Simulation summary

## HfNbSnS$_{6}$ (P312, #149), isolated sheet, 2L
WC results
DOS near E$_{F}$ (about ±0.2 eV): 0.239 states/eV per atom

## NiAgAl$_{2}$(110) (P4/mmm, #123), 8.2 Å thick film
HSE06 results
remark: doubtful
DOS near E$_{F}$ (about ±0.2 eV): 0.336 states/eV per atom

## ScPdAu$_{4}$(010) (C2/m, #12), 4.3 Å thick film
PBEsol results
DOS near E$_{F}$ (about ±0.2 eV): 0.662 states/eV per atom

## CoPtNiSi3 (11-20) (R3m, No. 160), t_film = 3.7 Å
optB88-vdW results
remark: doubtful: the cells may differ in a second way, such as a distortion that only some of them made, so their differences needn't come from the stated change
DOS near E$_{F}$ (about ±0.2 eV): 0.696 states/eV per atom